Crystal	Symmetry	System	Method	Remark	Result
the gas-phase dissociation Zn(CH2tBu)Cl⁺ → ZnCl⁺ + CH2tBu	-	-	ωB97M-V//ωB97X-D3(BJ)	not checked against measurements	energy change on dissociation at 0 K 2.73 eV
amorphous In-Ga-Zn-O (In:Ga:Zn = 2:1:2)	-	O atom (bonded to 3 In and 1 Zn at 2.07 to 2.20 Å), quenched, defect-free, sample ID 3	r²SCAN	such values missed their lab check; a learned potential made the glass	oxygen-17 quadrupolar coupling C_Q -2.14 MHz; EFG tensor asymmetry 0.62
fluorinated bixbyite In2O3(111), F areal density 3.4 × 10¹⁴ cm⁻²	-	reaction In* + 3 F* + SiBr4(g) → In vacancy + InF2Br(g) + SiFBr3(g) at a top In atom (originally bonded to 3 O and 3 F), 1.78 nm² surface cell	ωB97M-V//r2SCAN+rVV10	r2SCAN+rVV10 missed its lab check on which materials etch	overall ΔE per removed atom 5.24 eV
Si-O bond breaking by HF(aq) in SiO2 modeled as a Si(OSiH3)(OH)F-OSiH3 cluster	-	plus 3 explicit H2O, etchant conc. 1 M, proceeding associatively	LC-ωPBE-D3(BJ)/SMD//B3LYP-D4	this method missed its lab check	ΔG of the product complex vs. separated reactants (25 °C) 25.5 kJ/mol
Ag	No. 225	self-supporting film (orientation (111), thickness 2.37 nm), 10-atomic-layer-thick film	RPBE on rescaled r2SCAN geometries	this method missed its lab check on elements' work functions	Φ 4.15 eV
second intermediate in the aqueous cleavage of the Si-N bond of Si(OH)3-N(SiH3)2 (a cluster model of silicon nitride) by F⁻	-	3 further explicit waters, etchant at 1 mol/L, associative path; at this point: adduct	ωB97M-V/SMD//B3LYP-D4	-	Wiberg bond order between the central Si and the leaving N 0.33; charge of the central Si in Knizia's intrinsic atomic orbital scheme 1.90 e; leaving N atom charge (IAO) -1.11 e; Wiberg bond index of the newly formed Si–F bond 0.53
intermetallic LiGa	No. 227	r²SCAN geometry	LAK	-	product of bulk resistivity and electron mean free path, ρ₀λ, for constant mean free path 64.3 ×10⁻¹⁶ Ω m²
vicinal 4H-SiC(0001) surface with bilayer steps and H termination	-	reaction H(g) + H* → H2(g) (abstraction by a radical) at a surface C atom at a step's edge, 2.62 nm² surface cell	HSE06-D3(BJ)//r2SCAN+rVV10	r2SCAN+rVV10 missed its lab check on barriers	activation energy from the adsorbed state 0.30 eV; transition-state energy relative to the separated reactants 0.26 eV; reverse reaction barrier relative to the adsorbed product state 0.38 eV; overall reaction barrier, maximum energy rise from any state to a subsequent state, including product desorption 0.30 eV
Mo (110), bare	-	Mo(CO)6 adsorbed on a full inhibitor layer of (dimethylamino)trimethylsilane (bound by SiMe3(NMe2) → SiC5H14N* + ½ H2; 2.0 per nm²), less one molecule per cell,, supercell area 1.54 nm², p_gas = 10 Pa	transition-state theory on rev-vdW-DF2//r2SCAN+rVV10	not checked against measurements; the adsorbed molecule has taken so much charge that it has all but reacted; with estimated vibrations	log10(equilibrium coverage) of the molecularly adsorbed species at 250 °C, as a fraction of sites and with reactions neglected 0.0
zincblende GaP	-	Co replacing Ga (Co_Ga), q = -1, S = 3/2, without phonon–carrier scattering, n_def = 1×10²⁰ cm⁻³	HSE06 (partly with r2SCAN force constants) + T-matrix and Boltzmann transport	the same calculation in r2SCAN missed its lab check on dopants that give free carriers; the defect's scattering is probably a little low; leaves out scattering by the defect's spin or reorientation; the change in the bonds probably reaches beyond the atoms calculated	lattice thermal conductivity reduction at 300 K 20 %; 1/κ_defective − 1/κ_pristine at 300 K 2.2 m K/kW
beta-N4Si3	No. 176	As replacing N (As_N), N(6h) site, charge state 0, As displaced off-site on relaxation, isotropic average	HSE06 (partly with r2SCAN force constants) + T-matrix and Boltzmann transport	the same calculation in r2SCAN missed its lab check; may not be converged in the phonon mesh; this method makes the pure crystal's conductivity far too high; a defect's relative effect may be much too large	defect concentration for a 10% reduction in lattice thermal conductivity at 300 K 3e+18 cm⁻³; defect concentration for a 50% reduction in lattice thermal conductivity at 300 K 4.4e+19 cm⁻³
amorphous SiO2 surface bearing 4.1 OH groups per nm²	-	reaction [C4H9O3P]H* + HfCl4 → [C4H9O3P]HfCl3* + HCl at a full inhibitor layer of butylphosphonic acid (bound by BuPO3H2 + OH* → PC4H10O3* + H2O; 3.4 per nm²), supercell area 1.45 nm², p_gas = 10 Pa	transition-state theory on HSE06-D3(BJ)//r2SCAN+rVV10	not checked against measurements; a chelated product may be lower; an unconfirmed saddle; one patch of a glass that a learned potential made; the separated products may be too high; the slab has a lower form; with estimated vibrations	log10 of net reaction events per site per second at 150 °C, disregarding competing reactions 1.7; log10 of net reaction events per site per second at 250 °C, disregarding competing reactions 3.7; log10 of net reaction events per site per second at 350 °C, disregarding competing reactions 4.1
an extra V atom in amorphous TiN	-	relaxed from the largest voids, mean over sites	r²SCAN	a learned potential made the glass	V Bader charge at the local minimum 1.21 e; V Bader volume at the local minimum 9.9 Å³; V magnetic moment at the energy minimum 0.2 μ_B; relaxed NN distance around V 1.90 Å
tantalum nitride Ta3N5	No. 63	W replacing Ta (W_Ta), 8f Wyckoff site, 6 N neighbours, mean distance 2.09 Å	r²SCAN	-	Bader charge of the W atom in charge state +1 2.68 e; Bader charge of the W atom in charge state 0 2.53 e
free-standing (111) slab of polar orthorhombic (Pca21) ZrO2 with 5 cation layers	-	polar axis along c, 4 H2O adsorbed on each surface per 46 Å² cell	r2SCAN+rVV10	not checked against measurements; some molecules are loosely bound and turn easily; sensitive to the arrangement of H	vacuum level (VL) offset of the +P face with respect to the −P face -3.08 eV; IP − IP_bare (each from the bulk valence band edge and averaged over both faces) -0.72 eV
low-density a-InGaZnO4 model with ρ = 5.24 g·cm⁻³	-	Ga atom (neighbours O at 1.85, 1.86, 1.88 and 1.91 Å; nearest metal Ga at 3.00 Å; 4.52 Å from the defect) at an O vacancy (charge +1; the missing O was bonded to 2 Ga and 1 Zn; nearest metals Ga at 1.6 Å, Ga at 1.8 Å, Zn at 2.0 Å, Zn at 3.1 Å and Ga at 3.7 Å)	LAK on r2SCAN geometries	not checked against measurements; a learned potential made the glass; the isotropic part lacks core polarization; this form is never the stable one in HSE06	⁶⁹Ga isotropic hyperfine coupling constant 50.7 MHz; smallest-magnitude principal value of the ⁶⁹Ga hyperfine tensor 46.5 MHz; ⁶⁹Ga hyperfine tensor eigenvalue of second-largest magnitude 46.9 MHz; largest-magnitude principal component of the gallium-69 hyperfine interaction 58.8 MHz